Calculated properties

PBEsol on HSE06 geometries run on GaN(0001) with an overlayer of Al₂O₃, interstitial H (charge -1; 3.3 Å into the amorphous Al2O3 from the interface at the Ga face (0001) of GaN; nearest its centre are H at 0.0 Å, Al at 1.6 Å and Al at 1.7 Å) in a stack (remark: atoms' shifts narrowly missed their lab check; one small model of the interface; the glass has partly ordered; includes a wider rearrangement of the stack) finished: defect-induced Al 2p BE shift in the initial-state approximation (one atom, 1.6 Å from the defect center) = -0.38 eV, defect-induced Al 2p BE shift in the initial-state approximation (one atom, 1.7 Å from the defect center) = -0.38 eV, defect-induced O 1s BE shift in the initial-state approximation (one atom, 2.3 Å from the defect center) = -0.57 eV, defect-induced initial-state O 1s binding-energy shift averaged over 2 atoms 2.4 Å from the defect center (lower-valued of 2 site types at that distance) = -0.37 eV, defect-induced O 1s core-level binding energy shift (initial-state approximation, mean of 2 atoms at 2.4 Å from the defect centre, higher-valued of 2 groups there) = -0.30 eV, defect-induced O 1s BE shift in the initial-state approximation (one atom, 2.5 Å from the defect center) = -0.52 eV
PBEsol on r2SCAN geometries run on monoclinic HfO₂(001) film with Ti₃AlC(001) top and bottom electrodes, Si on Hf's site (2.9 Å into the monoclinic HfO2(001) from the electrode's outer plane; nearest its centre are Si at 0.0 Å, O at 1.6 Å and O at 1.6 Å) in a stack (remark: atoms' shifts narrowly missed their lab check; one small model of the interface; the stack's own moments are left out) finished: defect-induced Al 2p BE shift in the initial-state approximation (one atom, 3.5 Å from the defect center) = -0.01 eV, defect-induced Hf 4f BE shift in the initial-state approximation (one atom, 3.6 Å from the defect center) = 0.24 eV, defect-induced O 1s BE shift in the initial-state approximation (one atom, 3.7 Å from the defect center) = 0.03 eV
PBEsol on HSE06 geometries run on Al2O3 on Si(001), O vacancy (charge 0; 6.7 Å into the amorphous Al2O3 from the interface; nearest its centre are Al at 1.6 Å, Al at 1.6 Å and O at 2.4 Å) in a stack (remark: atoms' shifts narrowly missed their lab check; one small model of the interface; includes a wider rearrangement of the stack) finished: defect-induced Al 2p BE shift in the initial-state approximation (one atom, 2.7 Å from the defect center) = 0.45 eV, defect-induced O 1s BE shift without final-state effects (mean of 2 atoms 2.8 Å from the defect center) = -0.30 eV, initial-state O 1s core-electron binding energy shift (ΔCEBE) induced by the defect on one atom lying 2.9 Å from its centre, the lower in value of 2 classes at that radius = -0.47 eV, initial-state O 1s core-level shift (CLS) in binding energy due to the defect for a single atom at 2.9 Å from its centre (higher in value of 2 inequivalent sites there) = -0.32 eV, defect-induced Al 2p BE shift in the initial-state approximation (one atom, 2.9 Å from the defect center) = -0.04 eV, defect-induced O 1s BE shift in the initial-state approximation (one atom, 3.0 Å from the defect center) = 1.00 eV
PBEsol on HSE06 geometries run on Al2O3 on As-terminated In0.5Ga0.5As(001), As dangling bond (backed by one Al, one Ga and one In) with added OH (charge -2; 0.1 Å into the In0.5Ga0.5As from the interface; nearest its centre are H at 1.2 Å, O at 1.3 Å and Al at 1.6 Å) in a stack (remark: atoms' shifts narrowly missed their lab check; one small model of the interface; the alloy is an ordered stand-in; the passivant doesn't stay bonded at the defect; the defect has rebonded away from its first site) finished: defect-induced Al 2p BE shift in the initial-state approximation (one atom, 3.2 Å from the defect center) = -0.37 eV, defect-induced O 1s BE shift in the initial-state approximation (one atom, 3.5 Å from the defect center) = -0.53 eV, defect-induced Al 2p BE shift in the initial-state approximation (one atom, 3.6 Å from the defect center) = -0.47 eV, defect-induced As 3d BE shift in the initial-state approximation (one atom, 3.7 Å from the defect center) = -0.27 eV, defect-induced In 3d BE shift in the initial-state approximation (one atom, 3.7 Å from the defect center) = -0.21 eV, defect-induced Al 2p BE shift without final-state effects (mean of 2 atoms 3.8 Å from the defect center) = -0.32 eV
PBEsol on HSE06 geometries run on Al₀.₂₅Ga₀.₇₅N(0001) with an overlayer of Al₂O₃, N dangling bond (backed by three Al) with S in place of the N (charge 0; 0.7 Å into the Al0.25Ga0.75N from the interface at the N face (000-1) of Al0.25Ga0.75N; nearest its centre are S at 0.0 Å, Al at 2.2 Å and Al at 2.2 Å) in a stack (remark: atoms' shifts narrowly missed their lab check; one small model of the interface; the glass has partly ordered) finished: defect-induced Al 2p BE shift in the initial-state approximation (one atom, 3.4 Å from the defect center) = -0.02 eV
PBEsol on HSE06 geometries run on amorphous HfO2 on amorphous Al2O3, O vacancy (charge 0; 4.2 Å into the amorphous Al2O3 from the interface; nearest its centre are Al at 1.5 Å, Al at 1.7 Å and Al at 1.9 Å) in a stack (remark: atoms' shifts narrowly missed their lab check; one small model of the interface) finished: defect-induced Al 2p BE shift in the initial-state approximation (one atom, 1.5 Å from the defect center) = -0.14 eV, defect-induced Al 2p BE shift in the initial-state approximation (one atom, 1.7 Å from the defect center) = 0.04 eV, defect-induced Al 2p BE shift in the initial-state approximation (one atom, 1.9 Å from the defect center) = 0.22 eV, defect-induced O 1s BE shift in the initial-state approximation (one atom, 2.3 Å from the defect center) = 0.28 eV, initial-state O 1s core-electron binding energy shift (ΔCEBE) induced by the defect on one atom lying 2.6 Å from its centre, the lower in value of 2 classes at that radius = 0.08 eV, initial-state O 1s core-level shift (CLS) in binding energy due to the defect for a single atom at 2.6 Å from its centre (higher in value of 2 inequivalent sites there) = 0.17 eV